We ran HSE06 on an O vacancy near the interface of amorphous ZrO2 on amorphous SiO2 (2.7 Å into the amorphous SiO2 from interface 2, at a site bonded to 2 Si) (remark: one site in one model; not converged with the cell's size; this method missed its lab check) and found that its defect effective U parameter centered on charge state +1 is -1.19 eV.